{"formula": "AlN5Sc2Y2", "sg": "C2/m, No. 12", "case": "(100) slab, film thickness 4.7 Å", "xc": "HSE12s", "calculated band gap [eV]": 0.00}
{"formula": "La5Pd2Al", "sg": "Fmmm", "case": "Zn substituting for Al, 1 in 4", "xc": "SevenNet-0 (machine-learned potential)", "substitution energy [eV]": 0.31}
{"formula": "Ba2O18Ru7", "sg": "P-1, No. 2", "case": "substitutional Al on the O site (site 3 of 9), 1 in every 18 substituted", "xc": "HSE06", "remark": "doubtful: it includes the strain energy of another functional's geometry", "substitution energy [eV]": -1.64}
{"formula": "Pt2Se4Te2V", "sg": "C2/m, No. 12", "case": "substitutional Bi on the Te site, 1 in every 6 substituted", "xc": "r2SCAN", "density of states within about 0.4 eV of the Fermi level [states/eV per atom]": 0.364, "spin polarisation near the Fermi level [%]": 33.47, "net spin moment of the cell [μB]": 4.585, "largest spin moment on one atom [μB]": 1.773}
{"formula": "Cu2Si4TiZr", "sg": "P4mm, No. 99", "xc": "r2SCAN+rVV10+SOC", "density of states within about 0.4 eV of the Fermi level [states/eV per atom]": 0.386}
{"formula": "BiInMg2", "sg": "P4/mmm, No. 123", "case": "substitutional Sb on the Bi site, 1 in every 8 substituted", "xc": "HSE06", "substitution energy [eV]": -0.14}
{"formula": "Al3Cu4GaIr4Zr4", "sg": "P-43m, No. 215", "xc": "r2SCAN", "volume [Å³/atom]": 15.5}
{"formula": "MnFe4PtNi4", "sg": "P4mm", "xc": "SevenNet-l3i5 (machine-learned potential)", "remark": "doubtful: it relaxed to a cell whose proportions differ from the given one's by over 8%", "volume [Å³/atom]": 11.8}